Simulation summary

formula & space group & functional & remark & highest zone-center phonon frequency [cm⁻¹] \\
\hline
PbGe$_{3}$ & P3m1 & SevenNet-l3i5 (machine-learned potential) & without LO-TO splitting & 216 \\